Computed values

| Compound | Symmetry | Case | Theory | Remark | Result |
|---|---|---|---|---|---|
| the reaction cyclo[CH(SiI)CHCHCHCH]* → (Cp)* + SiI* on Si-terminated TiSi(210) (axes b < c < a) | - | - | r²SCAN+rVV10//rev-vdW-DF2 | the same calculation in rev-vdW-DF2 missed its lab check; the saddle has no imaginary mode on a rigid slab; the saddle is mainly another motion than the bond's breaking | energy barrier for the surface reaction from the adsorbed initial state 0.48 eV |
| alpha-quartz SiO2 | P3221 | interstitial Na, net spin 1 μB at charge 0 and 0 μB at charge -1, in a metastable form at charge -1 | HISS | one charge is never the lowest (negative U); one vibration describes it poorly; such values missed their lab check | Huang–Rhys S of the final charge state 0 after a vertical transition at the geometry of charge state -1 100; effective phonon energy ħΩ in charge state 0, along the 0/-1 configuration coordinate 35 meV; Huang–Rhys S of the final charge state -1 after a vertical transition at the geometry of charge state 0 38; effective phonon energy ħΩ in charge state -1, along the 0/-1 configuration coordinate 50 meV; emission bandwidth at 0 K for hole capture by a center of charge -1 0.63 eV |